WN (tungsten mononitride) (space group Pm-3m), Cd_N center, rich limits from the elemental reference phases or the onset of spontaneous vacancy formation, neglecting secondary compound phases; optB86b-vdW on r²SCAN geometries (remark: not checked against measurements); Cd impurity formation energy in the W-rich limit, referenced to bulk Cd 4.50 eV; Cd impurity formation energy in the N-rich limit, referenced to bulk Cd 5.59 eV
W interstitial in hydrogenated amorphous silicon (a-Si:H, 10 at.% H), net charge +2, Fermi energy at midgap, cell average over ground-state sites; r²SCAN+rVV10 on r²SCAN geometries (remark: not checked against measurements; a learned potential made the glass; charge or spin leaves the guest in some cells; an electronic state is unsure); dissolution energy relative to bulk W 1.09 eV; dissolution energy with respect to a free W atom -7.26 eV
TaN (space group P-6m2), Fe on Ta's site; RPBE on r²SCAN geometries (remark: not checked against measurements); Fe impurity formation energy, referenced to bulk Fe and bulk Ta 2.48 eV
amorphous BN (sp²-bonded) containing one interstitial Sb atom, q = 0, ensemble mean over amorphous models, lowest-energy site in each; HSE06 on r²SCAN geometries (remark: not checked against measurements; the glass is a bond-switching model; the guest binds to a flaw of the glass in some cells; the glass settled further in some cells); dissolution energy with respect to a free Sb atom -1.50 eV